Formula; Symmetry; System; Functional; Remark; Result
ScZr4Cu intermetallic; P4/mmm, no. 123; (101) surface, 12.3-Å-thick slab; r²SCAN; -; D(E) averaged from about 0.2 eV below to about 0.2 eV above EF 1.135 states/eV per atom
Hf6VAs2; P-62m; (10-10) surface, 19.1 Å film; r2SCAN+SOC; -; D(E) averaged from about 0.2 eV below to about 0.2 eV above EF 0.818 states/eV per atom
LiCo6Ge6 (lithium cobalt germanide); P6/mmm, no. 191; (10-11) surface, 3.7-Å-thick slab; GGA-PBEsol; -; D(E) averaged from about 0.2 eV below to about 0.2 eV above EF 1.055 states/eV per atom
CaIn3Bi2 intermetallic; C2/c, no. 15; (001) surface, 13.2-Å-thick slab; HISS; -; D(E) averaged from about 0.2 eV below to about 0.2 eV above EF 0.250 states/eV per atom
Nb5WMn4; P4/mmm; (110) surface, 8.7 Å film; HSE; -; "D(E) averaged from about 0.2 eV below to about 0.2 eV above EF 0.629 states/eV per atom; spin polarisation of the electronic states near the Fermi level -15.65 %; maximum atom-resolved spin moment 3.757 μ_B"
NbTi2SiC4; P3m1; (11-20) surface, 4.9 Å film; optB88-vdW; -; D(E) averaged from about 0.2 eV below to about 0.2 eV above EF 0.237 states/eV per atom
UCuBi2 intermetallic; P4/nmm, no. 129; -; HSE; not the ground state; "D(E) averaged from about 0.2 eV below to about 0.2 eV above EF 0.547 states/eV per atom; spin polarisation of the electronic states near the Fermi level 59.76 %; maximum atom-resolved spin moment 2.267 μ_B"
PdNiAuIn2 intermetallic; P3m1, no. 156; -; SCAN+rVV10; -; D(E) averaged from about 0.2 eV below to about 0.2 eV above EF 0.457 states/eV per atom
Ag5Cu intermetallic; -; slab cut parallel to the (010) plane, ~8 Å slab cut parallel to the {11-20} planes of the hexagonal parent structure; HSE; -; D(E) averaged from about 0.2 eV below to about 0.2 eV above EF 0.234 states/eV per atom
Co4Cu intermetallic; -; slab cut parallel to the (110) plane, slab thickness ca. 12 Å, Miller indices {210} in the underlying cubic lattice, Pt substitution at the outermost Co positions; r²SCAN; -; "D(E) averaged from about 0.2 eV below to about 0.2 eV above EF 0.817 states/eV per atom; spin polarisation of the electronic states near the Fermi level -67.49 %; maximum atom-resolved spin moment 2.138 μ_B"
TaPd2Cu intermetallic; P4/mmm, no. 123; -; r²SCAN; -; "D(E) averaged from about 0.2 eV below to about 0.2 eV above EF 0.545 states/eV per atom; average vF 4.844 10⁵ m/s"
Y4PdAg2Ga intermetallic; R-3m, no. 166; (10-10) surface, 4.3-Å-thick slab; HISS; -; D(E) averaged from about 0.2 eV below to about 0.2 eV above EF 0.786 states/eV per atom
LaRuGe3; I4mm; (100) surface, 8.8 Å film; HSE03+SOC; -; D(E) averaged from about 0.2 eV below to about 0.2 eV above EF 0.408 states/eV per atom
CuIn4 intermetallic; P4/nbm, no. 125; -; HSE; -; D(E) averaged from about 0.2 eV below to about 0.2 eV above EF 0.354 states/eV per atom
Ru2CoNi3 intermetallic; P3m1, no. 156; -; TM; -; "D(E) averaged from about 0.2 eV below to about 0.2 eV above EF 1.474 states/eV per atom; spin polarisation of the electronic states near the Fermi level -43.88 %; maximum atom-resolved spin moment 1.600 μ_B"
ZrNb2Mo2; Cmcm; (001) surface, 7.0 Å film; r²SCAN; -; D(E) averaged from about 0.2 eV below to about 0.2 eV above EF 1.146 states/eV per atom
Sr2Rh; Fm-3m; (111) surface, 8.3 Å film; r2SCAN+D3(BJ); -; D(E) averaged from about 0.2 eV below to about 0.2 eV above EF 1.046 states/eV per atom
MoReS3Se; Cm, no. 8; nanosheet, 2-layer-thick film; r2SCAN+D3(BJ); -; D(E) averaged from about 0.2 eV below to about 0.2 eV above EF 0.482 states/eV per atom
Ba3In4Ge2 (barium indium germanide); C2/m, no. 12; -; HSE; -; D(E) averaged from about 0.2 eV below to about 0.2 eV above EF 0.147 states/eV per atom
Ti2Pd3; Cmcm; (110) surface, 13.3 Å film; HSE; -; D(E) averaged from about 0.2 eV below to about 0.2 eV above EF 0.547 states/eV per atom
LaAu2GaSn intermetallic; P4/nmm, no. 129; (100) surface, 6.8-Å-thick slab; HISS+SOC; -; D(E) averaged from about 0.2 eV below to about 0.2 eV above EF 0.500 states/eV per atom
TaSSe; R3m, no. 160; -; r2SCAN+D3(BJ); -; "D(E) averaged from about 0.2 eV below to about 0.2 eV above EF 0.748 states/eV per atom; average vF 2.741 10⁵ m/s"
ZrW4Mo5 intermetallic; P4/mmm, no. 123; (101) surface, 6.2-Å-thick slab; GGA-PBEsol; doubtful; D(E) averaged from about 0.2 eV below to about 0.2 eV above EF 0.918 states/eV per atom
Ca2Ir2Ni; Immm; (100) surface, 8.7 Å film; r²SCAN; doubtful; D(E) averaged from about 0.2 eV below to about 0.2 eV above EF 0.800 states/eV per atom